First-principles data

TiSi2S6 (P-31m, no. 162) by vdW-DF2 => elastic stiffness c33 132.3 GPa, elastic stiffness c44 53.29 GPa, Hill-averaged Poisson ratio 0.256, speed of sound (longitudinal, polycrystalline) 7.208 km/s, transverse elastic wave velocity in the polycrystal 4.126 km/s, Debye characteristic temperature from elastic data 511.5 K
MgBeSi2As4 (I-4) by PET-OMAD-S (machine-learned potential) => Voigt–Reuss–Hill shear modulus 36.68 GPa, aggregate Young's modulus Y (VRH) 93.39 GPa, Γ-point frequency of the computational cell's topmost phonon branch 489.1 1/cm, formation energy referenced to the I-42d phases of MgSiAs2 and BeSiAs2 40.10 meV per atom, Hill-averaged Poisson ratio 0.273, speed of sound (longitudinal, polycrystalline) 5.535 km/s
ordered Zr0.5Ti0.5Si (Amm2, no. 38) by r2SCAN => electron-phonon coupling parameter 0.162, electron mean free path at 300 K 15.80 nm
Ca2LaLu (P4mm) by HSE06 => softest optical mode frequency at q = 0 (negative if unstable) 78.36 1/cm
SrCaOTe (P63mc, no. 186) by HISS => K0 43 GPa
magnesium fluorotitanate (Fm-3m, no. 225) by r2SCAN => cell length a 7.687 angstrom, ρ 2.722 g/cm³, mean nearest-neighbor separation 1.881 angstrom
SbAl3As4 (P3m1, no. 156) by r2SCAN => density of states within about 0.2 eV of the Fermi energy 0.177 states/eV per atom
CuGeAsTe (R3m) by PET-OMAD-S (machine-learned potential) => V/N 24.4 Å³/atom
Ga3SbN3As (P3m1, no. 156) by SCAN+rVV10 => density of states within about 0.2 eV of the Fermi energy 0.112 states/eV per atom
Nb2PdSi2 (Immm, no. 71), under uniaxial strain of +1.5% in the [100] direction, other dimensions fixed by r²SCAN-L => density of states within about 0.2 eV of the Fermi energy 0.339 states/eV per atom, strain energy 3.104 meV per atom, axial stress under uniaxial loading (tensile positive) 4.440 GPa
IrAlCu2 (P4mm) by revTPSS => density of states within about 0.2 eV of the Fermi energy 0.303 states/eV per atom, mean Fermi speed 6.147 10⁵ m/s
CaCd2ZnSe4 (R3m, no. 160), at p = 4 GPa by evGW0@PBEsol => computed band gap Eg 1.90 eV